Simulation summary

Ca4 Cr1 N4 [P-1]
functional: r2SCAN shifted to the HSE06 gap
calculated onset above band gap: 0.25 eV
onset of direct absorption at 10 per μm: 1.89 eV
direct absorption at 589 nm: 26 per μm
efficiency of an ideal solar cell 0.5 μm thick by direct absorption: 23.8 %

At3 La1 [Cmcm]
functional: r2SCAN shifted to the HSE06 gap with spin–orbit coupling
calculated onset above band gap: 0.59 eV
onset of direct absorption at 10 per μm: 2.62 eV
direct absorption at 589 nm: 1.9 per μm
efficiency of an ideal solar cell 0.5 μm thick by direct absorption: 15.9 %

LiPbGdSe3 [C2/m]
functional: r2SCAN+rVV10 shifted to the HSE06 gap
calculated onset above band gap: 0.41 eV
onset of direct absorption at 10 per μm: 2.88 eV
direct absorption at 589 nm: 0.32 per μm
efficiency of an ideal solar cell 0.5 μm thick by direct absorption: 14.5 %

double perovskite strontium yttrium ruthenate
functional: r2SCAN shifted to the HSE06 gap
calculated onset above band gap: 0.52 eV
onset of direct absorption at 10 per μm: 3.08 eV
direct absorption at 589 nm: 0.00 per μm
efficiency of an ideal solar cell 0.5 μm thick by direct absorption: 5.6 %

Bi2 Cl2 Se1 Te1 [P3m1]
functional: r2SCAN shifted to the HSE06 gap with spin–orbit coupling
calculated onset above band gap: 0.05 eV
onset of direct absorption at 10 per μm: 1.78 eV
direct absorption at 589 nm: 14 per μm
efficiency of an ideal solar cell 0.5 μm thick by direct absorption: 22.6 %

Na4 Pr1 Pu3 S8 [R-3m]
functional: r2SCAN shifted to the HSE06 gap
remark: 4f levels left out
calculated onset above band gap: 0.02 eV
onset of direct absorption at 10 per μm: 2.76 eV
direct absorption at 589 nm: 0.00 per μm
efficiency of an ideal solar cell 0.5 μm thick by direct absorption: 15.3 %

Sc2CHF [P3m1]
functional: r2SCAN shifted to the HSE06 gap
calculated onset above band gap: 0.37 eV
onset of direct absorption at 10 per μm: 2.32 eV
direct absorption at 589 nm: 0.00 per μm
efficiency of an ideal solar cell 0.5 μm thick by direct absorption: 13.2 %

ZnGeAsP [Cc]
functional: r2SCAN shifted to the HSE06 gap
calculated onset above band gap: 0.20 eV
onset of direct absorption at 10 per μm: 2.47 eV
direct absorption at 589 nm: 3.4 per μm
efficiency of an ideal solar cell 0.5 μm thick by direct absorption: 23.7 %

Ag1 F6 Zn2 [C2/m]
functional: r2SCAN shifted to the HSE06 gap
calculated onset above band gap: 0.19 eV
onset of direct absorption at 10 per μm: 2.49 eV
direct absorption at 589 nm: 0.00 per μm
efficiency of an ideal solar cell 0.5 μm thick by direct absorption: 14.5 %

Tb7RhI12 [R-3]
functional: r2SCAN+rVV10 shifted to the HSE06 gap
remark: 4f levels left out
calculated onset above band gap: 0.05 eV
onset of direct absorption at 10 per μm: 0.91 eV
direct absorption at 589 nm: 8.2 per μm
efficiency of an ideal solar cell 0.5 μm thick by direct absorption: 11.7 %

Tl3Ce3ZrSe8 [R-3m]
functional: r2SCAN+rVV10 shifted to the HSE06 gap
calculated onset above band gap: 0.39 eV
onset of direct absorption at 10 per μm: 3.12 eV
direct absorption at 589 nm: 0.80 per μm
efficiency of an ideal solar cell 0.5 μm thick by direct absorption: 17.1 %

Br8 Hg1 Li3 Tl3 [R-3m]
functional: r2SCAN+rVV10 shifted to the HSE06 gap
calculated onset above band gap: 0.89 eV
onset of direct absorption at 10 per μm: 4.28 eV
direct absorption at 589 nm: 0.00 per μm
efficiency of an ideal solar cell 0.5 μm thick by direct absorption: 2.3 %